amorphous In-Ga oxide (In:Ga = 1:1), O atom (bonded to 4 In; 3.12 Å from the defect) at an O vacancy with one H 3.2 Å away (charge -1; as H on metal; the missing O was bonded to 1 In and 2 Ga; the metals nearest to the vacant site are In at 1.7 Å, Ga at 1.7 Å, Ga at 2.2 Å, Ga at 2.6 Å and Ga at 3.5 Å); LAK on r2SCAN geometries (remark: such values missed their lab check; a learned potential made the glass; metals trap two of the electrons, and in HSE06 such forms are almost never as stable as charge +1; includes a lasting rearrangement of the glass; the sign means little, as η is near 1); ¹⁷O quadrupole coupling constant (C_Q) 1.02 MHz
gaseous GaMe(Me-amd), name: (N,N'-dimethylacetamidinato)(methyl)gallium; binary-encounter-Bethe (BEB) theory on G0W0 levels//ωB97X-D3(BJ) (remark: not checked against measurements); energy of the electron-impact ionisation cross-section maximum 73 eV
substitutional Ge at the Si site 0.4 Å below the Sc-terminated ScSi(010) surface, setting with b > a > c; RPBE on rescaled rev-vdW-DF2 geometries (remark: the same calculation in rev-vdW-DF2 missed its lab check on pure metals; run without spin, though it may be magnetic); Ge_Si defect formation energy with chemical potentials from solid Ge and solid Si -0.06 eV
shorted FeCAP made of (001)-oriented Pca21 Hf0.5Zr0.5O2 and Mo(110) electrodes, 8 cation planes thick, ordered alloy, bcc Mo strained to fit the film, single domain, polarization counted from cubic fluorite, with In in place of all the outermost cations and 1/2 O removed for each outermost cation at its top interface, polarized away from the top interface; r2SCAN+rVV10 (remark: not checked against measurements); avg. out-of-plane polar cation–anion offset (bulk) 0.29 Å
vitreous Zn2SiO4, reaction Zn-O + HCl → Zn-Cl + H-O of one molecule with one Zn-O bond, one typical reaction site, bond length 1.87 Å, first shell of the attacked Zn: 4 O, of the leaving O: 1 Si and 2 Zn at 111° and 127° to the bond; r2SCAN+rVV10 (remark: a learned potential made the glass; other bonds change too; the molecule falls apart with no barrier; the attacked bond doesn't fully break; includes a lasting rearrangement of the glass); ZPVE contribution to the reaction energy ΔEr (w.r.t. the gas-phase reactant and guest-free glass) 0.10 eV
zinc-blende ZnTe, Al_Zn–P_Te center, charge state 0, C_3v symmetry; RPBE at r2SCAN's lattice (remark: the defect has a further local mode, which wasn't calculated; further local modes may be missing); Al–P bond length at the defect (64-site supercell, single k-point) 2.343 Å
H interstitial in 3:1:2 (In:Si:Zn) amorphous In-Si-Zn oxide, q = +1, hydroxyl site: O coordinated by In (2.12 Å), In (2.22 Å), In (2.54 Å), next O 2.58 Å away from H; r²SCAN (remark: a learned potential made the glass; this method's wavenumbers just missed their lab check); harmonic O–H bond-stretching wavenumber 3716 cm^-1; interatomic distance of the O–H bond 0.968 Å; Bader charge on H 0.58 e
corundum (Al2O3), Ca_Al–Cl_O center, charge +1, spin 1/2, about C1 symmetry, nucleus: Al with 6 O at 1.85 to 1.97 Å, 1.87 Å from the atom with the most spin; PBEsol on HSE06 geometries (remark: the sign means little, as η is near 1); ²⁷Al nuclear quadrupole coupling constant (NQCC) -1.46 MHz
h-BN in #194, Be_B–Si_B center, at the measured lattice, charge -1, spin 1/2, about C1 symmetry, nucleus: N with 3 B at 1.44 to 1.45 Å, 3.17 Å from the atom with the most spin; PBEsol on HSE06 geometries (remark: this charge is never the stable one); isotropic hyperfine parameter A_iso of ¹⁴N 12.7 MHz; ¹⁴N dipolar HFCC A_dip (A∥ = A_iso + 2A_dip) 2.37 MHz; ¹⁴N quadrupole coupling constant e²qQ/h 0.08 MHz; site spin magnetisation (Voronoi-cell integration) 0.062 electrons
wurtzite AlN, Ti_Al–Zn_Al center, lowest-energy structure taken separately for each charge; DD-r2SCAN (remark: not checked against measurements); lowest eigenvalue of the elastic dipole tensor in charge state +1, with the Fermi level at the VBM (positive for lattice expansion) 8.7 eV; intermediate principal component of the defect elastic dipole in charge state +1, Fermi energy at the valence-band maximum, positive for a defect that expands the host 9.2 eV; highest elastic dipole principal value for the defect with charge +1, Fermi level at the top of the valence band (expansion positive) 10.4 eV
cubic GaAs, Ta_Ga defect, charge +1, spin 1/2, about D2d symmetry, nucleus: Ga with 4 As at 2.45 to 2.50 Å, 4.04 Å from the atom with the most spin, mean of 4 alike; PBEsol on HSE06 geometries (remark: the isotropic part lacks core polarization); ⁶⁹Ga isotropic hyperfine coupling 3.17 MHz; b(⁶⁹Ga) (axial hf term, A∥ = a + 2b) -0.71 MHz
amorphous 3:2:1 indium-gallium-zinc oxide, Ga atom (bonded to 4 O; 3.67 Å from the defect) at an O vacancy with one H 3.5 Å away (charge -1; as H on metal; the missing O was bonded to 1 Ga and 3 Zn; the metals nearest to the vacant site are Zn at 1.5 Å, Ga at 1.7 Å, Zn at 2.0 Å, In at 3.3 Å and Ga at 3.5 Å); HSE06 on r2SCAN geometries (remark: such values missed their lab check; a learned potential made the glass; metals trap two of the electrons, and in HSE06 such forms are almost never as stable as charge +1); gallium-71 quadrupolar coupling C_Q 17.9 MHz
single WS2 sheet, one impact of a neutral 25 eV Ar atom, incidence angle 0° from the normal, aiming point displaced 0.1 Å from the centre of the widest gap between the outermost atoms, closest approach of the incident line 1.73 Å to one topmost S and 1.87 Å to another, substrate temperature 0 K, at the moment of largest force on the projectile; r2SCAN molecular dynamics (remark: one trajectory, not a mean); force acting on the projectile 14.5 eV/Å; projectile distance to the closest sulfur atom 2.01 Å; depth of the projectile relative to the highest host atom (positive below, negative above) -0.69 Å; projectile KE 12.07 eV
amorphous Ga-Zn-O with Ga:Zn = 1:2, O atom (neighbours Zn at 1.80 Å (which has 3 O), Ga at 1.89 Å (4 O), Zn at 1.99 Å (5 O), Zn at 2.16 Å (4 O); 3.59 Å from the defect) at an O vacancy (charge +2; the missing O was bonded to 1 Ga and 3 Zn; nearest metals Zn at 2.5 Å, Zn at 2.7 Å, Zn at 2.8 Å, Zn at 2.9 Å and Ga at 3.0 Å), broadening width 1 eV, energies corrected to reproduce the experimental peak in ZnO; LAK with a full core hole on r2SCAN geometries (remark: such values missed their lab check; a learned potential made the glass; includes a lasting rearrangement of the glass); O K-edge absorption onset at a cross section of 0.25 Mb 531.83 eV; E_centroid (O K-edge XAS, 528–548 eV) 538.85 eV; position of the 1st of 2 absorption peaks at the O K edge 537.6 eV; O K-edge photoabsorption peak location (no. 2 of 2) 541.8 eV
the reaction CH3CH2I* → CH3CHI* + H* on Ir(111) precovered with 2.9 PF3 per nm², 1.03 nm² cell; rev-vdW-DF2 (remark: this method missed its lab check on clean surfaces' barriers; an adsorbed state may be short-lived; further bonds break past the saddle); reverse reaction barrier with respect to separately adsorbed products 0.81 eV
gas-phase dissociation Co(NH2)(cod)⁺ → Co(NH2) + cod⁺, cod: 1,5-cyclooctadiene; ωB97M-V//ωB97X-D3(BJ) (remark: not checked against measurements; spin-contaminated); dissociation energy at 0 K 4.47 eV
5-atom magnesium nucleus on the clean InP(110) surface, most favorable adsorption geometry found, cluster unreacted with the surface; PBEsol (remark: the same calculation in r2SCAN+rVV10 missed its lab check; the intact adatom is only metastable; a larger cell may hold a lower, longer shape; rests on an intact structure that is metastable against reacting with the surface; the flat form isn't level); binding energy of one atom to the rest of the adsorbed cluster, relative to an isolated adatom (positive if bound) 0.57 eV
ordered Ga0.125Al0.875N in #8, Pb_Ga defect, ordered alloy; r²SCAN; QTAIM charge of the Pb atom with the defect in the +1 charge state 1.59 e; QTAIM charge of the Pb atom with the defect in the 0 charge state 1.22 e; QTAIM charge of the Pb atom with the defect in the -1 charge state 0.93 e
TiI4/C54-TiSi2(111) (Si termination, CH3 precoverage 8.8 nm⁻²), 1.36 nm² surface supercell; RPBE//rev-vdW-DF2 (remark: the same calculation in rev-vdW-DF2 missed its lab check on clean surfaces; the surface itself rearranges; may include a further rebuilding of the surface); adsorption energy E_ads (negative = bound) 0.15 eV
monoclinic HfO2 in P21/c, Sc on Hf's site next to Zr on Hf's site, charge 0, spin 1/2, about C1 symmetry, nucleus: O with 2 Hf at 2.02 to 2.11 Å and 1 Sc at 2.06 Å, 2.77 Å from the atom with the most spin; PBEsol on HSE06 geometries; isotropic hyperfine interaction with the oxygen-17 nucleus -5.35 MHz; anisotropic ¹⁷O hyperfine coupling constant b (A∥ = a + 2b) -10.3 MHz; eQV_zz/h at the ¹⁷O nucleus 0.97 MHz; site spin magnetisation (Voronoi-cell integration) 0.066 electrons
amorphous form of AlF3, ligand transfer F* + Sn(acac)2 → acac* + SnF(acac), which hands acac to a top Al atom (originally bonded to 5 F), surface unit cell of 1.39 nm²; RPBE//r2SCAN+rVV10 (remark: r2SCAN+rVV10 missed its lab check on barriers; a higher saddle may lie on the way; a lower path may exist; one site of one small amorphous model; the barrier may be largely the molecule's release from another site; the saddle may be that of another motion); E(TS) − E(adsorbed state) 2.97 eV; relative energy of the transition state, with the separated reactants as zero 2.04 eV; reverse barrier from the adsorbed products 2.24 eV
a shorted capacitor of tetragonal (P4mm) PbZr0.5Ti0.5O3 (001) between Cr(001) electrodes, 16 cation planes thick, ending in (Zr,Ti)O2 below and PbO above, ordered alloy, bcc Cr strained to fit the film, abrupt single-domain model; RPBE on r2SCAN+rVV10 geometries (remark: not checked against measurements; an energy is sensitive to spin); energy of the up-polarized state relative to the down-polarized state -0.11 J m-2
otherwise clean 2×1 surface of fully strained Si0.5Ge0.5(001) on Si, in-plane strain −2.0%, reaction CH2* → CH* + H* (decomposition of an adsorbed fragment; the group's H moves to a surface Ge atom that is bonded to its site) bridging neighbouring atoms of two dimers in one row (Si and Si), surface cell area 2.36 nm²; RPBE//r2SCAN+rVV10 (remark: r2SCAN+rVV10 missed its lab check on barriers; a state with two lone dangling bonds may have a lower, spin-polarized form; may include a dimer's change of tilt; one random arrangement of the alloy; other bonds change too; the path was followed in a higher electronic state); reverse barrier 1.14 eV
bare rutile GeO2(110), etch step CF4(g) → CF3 (on 1 O) + F (on 1 Ge) (CF4 breaking its C-F bond), 1.07 nm² cell; rev-vdW-DF2//r2SCAN+rVV10 (remark: not checked against measurements; sensitive to the slab's thickness); E_act (adsorbed reactants → TS) 1.86 eV; transition-state energy minus the sum of the isolated reactant energies 1.57 eV; reverse barrier 2.81 eV; overall activation energy (maximum energy increase from any state to any subsequent state) 1.86 eV
amorphous InGaZnO4 slab bearing 6.9 OH per square nanometer of surface, band of the O-H stretch of hydrogen-bonded OH bonded to Ga and In (one mode per cell) at the reacting site before the step O-H* + HfCl4 → O-HfCl3* + HCl, 1.2 nm² supercell; r2SCAN+rVV10 (remark: such values missed their lab check in r2SCAN+rVV10; one small patch, and a learned potential made the glass); wave number (harmonic) 3369 cm^-1; vibrational wavenumber in the harmonic approximation with hydrogen exchanged for deuterium 2458 cm^-1
α-cristobalite SiO2(101) with 4.9 single silanols per nm², band of the antisymmetric Si-O stretch of O bonded to two Si (one mode per cell) at the reacting site before the step O-SiMe3* + GaMe3 → O-GaMe2* + SiMe4 (earlier: SiMe3(NMe2) binds at O-H and loses NMe2 as HNMe2), 1.6 nm² cell; PBEsol (remark: such values missed their lab check in r2SCAN+rVV10); wave number (harmonic) 1055 cm^-1
bilayer of PtSSe (S-Pt-Se from the bottom) in AbC AcB stacking, stacking listed bottom to top, anions in uppercase; rev-vdW-DF2 (remark: not checked against measurements; sensitive to the choice of valence shells); vertical distance between the nearest atomic planes of adjacent layers 2.818 Å
bare Ru(0001), N atom (bonded to C and W, and to 2 Ru of the surface) of intact adsorbed W(NtBu)2(NMe2)2, coverage 0.63 per nm²; r2SCAN on r2SCAN+rVV10 geometries (remark: partly dissociated, with a bond stretched by over 18%; at best metastable, as a reacted form is lower); N Bader charge (ground state) -1.15 e; N Bader charge (core-hole state, incl. hole charge) -1.14 e; Bader electrons gained by the adsorbate upon core-hole creation (overestimates the charge transfer) 0.85
an O vacancy near the interface of amorphous La2O3 on amorphous SiO2, 0.3 Å into the amorphous SiO2 from interface 1, at a site bonded to 2 La + 1 Si; r²SCAN (remark: one site in one model; shallow levels aren't counted); energetically favored charge state with the Fermi level at the top of the valence band of amorphous La2O3 2 e; most stable charge state when EF lies at the CBM of a-La2O3 0.00 e
cassiterite (SnO2), Sc_Sn defect, q = +1, S = 1, near-C2v point group; HSE06; total spin-up minus spin-down population of the O atoms 2.05 electrons; total spin-up minus spin-down population of the Sc atoms -0.02 electrons; total spin-up minus spin-down population of the Sn atoms -0.03 electrons
F-covered Rh(100) at a coverage of 13.9 F atoms/nm², starting from the clean surface, reaction 1/2 F2(g) → F(surface), surface unit cell of 1.15 nm²; rev-vdW-DF2//r2SCAN+rVV10 (remark: r2SCAN+rVV10 missed its lab check); mean ΔE_rxn from zero up to this coverage -2.48 eV; mean reaction energy between 10.5 nm⁻² and this coverage -2.01 eV
gaseous CH3CH2N(CH3)CH3, 10 Pa in 100 Pa N2; unimolecular rate theory on r2SCAN-D4//PBE0-D3(BJ) (remark: the same calculation in ωB97M-V missed its lab check on main-group rates); upper bound on the total one-step unimolecular decomposition rate constant, as log10(k/s⁻¹), at 100 °C -19.2; upper bound on the total one-step unimolecular decomposition rate constant, as log10(k/s⁻¹), at 200 °C -10.8; upper bound on the total one-step unimolecular decomposition rate constant, as log10(k/s⁻¹), at 300 °C -5.4; upper bound on the total one-step unimolecular decomposition rate constant, as log10(k/s⁻¹), at 400 °C -1.7; temperature at which the maximum estimate of the total one-step unimolecular dissociation rate reaches 0.01 s⁻¹ 390 °C